Simulation summary

Formula & Symmetry & Case & Method & Result \\
\hline
6H-BaFeO3 & P63/mmc & Ge substituting for Fe (site 1 of 2), 1 in 6 & PBEsol+DMFT & maximum long-time d-shell magnetic moment in the paramagnetic phase 4.486 μ_B; largest unscreened (instantaneous) d-shell local moment 4.541 μ_B \\
Pt2In3 & P-3m1 & Fe substituting for In (6-fold site), 11.1% Fe & PBEsol+DMFT & maximum long-time d-shell magnetic moment in the paramagnetic phase 2.898 μ_B; largest unscreened (instantaneous) d-shell local moment 3.000 μ_B \\
GeBi$_{2}$Te$_{4}$ & R$\bar{3}$m & niobium dopant on a bismuth site (Nb$_{Bi}$), 1 out of 8 & PBEsol+DMFT & maximum long-time d-shell magnetic moment in the paramagnetic phase 1.912 μ_B; largest unscreened (instantaneous) d-shell local moment 2.401 μ_B \\
1T-PdS$_{2}$ & - & - & PBEsol+DMFT & maximum long-time d-shell magnetic moment in the paramagnetic phase 0.041 μ_B; largest unscreened (instantaneous) d-shell local moment 1.013 μ_B; mass enhancement m*/m 1.039 \\
Ti$_{5}$MoMn$_{6}$ & Immm & (001) surface, 6.2 Å thick film & PBEsol+DMFT & maximum long-time d-shell magnetic moment in the paramagnetic phase 1.293 μ_B; largest unscreened (instantaneous) d-shell local moment 2.359 μ_B; mass enhancement m*/m 1.943 \\
TiCu$_{2}$Al & Fm$\bar{3}$m & - & PBEsol+DMFT & maximum long-time d-shell magnetic moment in the paramagnetic phase 0.140 μ_B; largest unscreened (instantaneous) d-shell local moment 1.661 μ_B \\
Ba$_{2}$TiRuO$_{6}$ & I4/mmm & - & PBEsol+DMFT & maximum long-time d-shell magnetic moment in the paramagnetic phase 1.567 μ_B; largest unscreened (instantaneous) d-shell local moment 1.997 μ_B \\
filled β-Mn-type Mo$_{3}$Ni$_{2}$N & - & carbon dopant on a nitrogen site (C$_{N}$), 1 out of 4 & PBEsol+DMFT & maximum long-time d-shell magnetic moment in the paramagnetic phase 0.118 μ_B; largest unscreened (instantaneous) d-shell local moment 1.752 μ_B \\
TiMnGaC & P63mc & - & PBEsol+DMFT & maximum long-time d-shell magnetic moment in the paramagnetic phase 0.592 μ_B; largest unscreened (instantaneous) d-shell local moment 2.024 μ_B; mass enhancement m*/m 1.609 \\
Y$_{2}$FeCo$_{3}$ & P6$_{3}$/mmc & - & PBEsol+DMFT & maximum long-time d-shell magnetic moment in the paramagnetic phase 1.385 μ_B; largest unscreened (instantaneous) d-shell local moment 2.183 μ_B; mass enhancement m*/m 2.142 \\
Fe2Co3Ni4 & C2/m & (100) surface, 10.0 Å film & PBEsol+DMFT & maximum long-time d-shell magnetic moment in the paramagnetic phase 2.358 μ_B; largest unscreened (instantaneous) d-shell local moment 2.652 μ_B \\
A15 Cr$_{3}$Rh & Pm$\bar{3}$n & zirconium dopant on a chromium site (Zr$_{Cr}$), 1 out of 24 & PBEsol+DMFT & maximum long-time d-shell magnetic moment in the paramagnetic phase 0.632 μ_B; largest unscreened (instantaneous) d-shell local moment 2.143 μ_B \\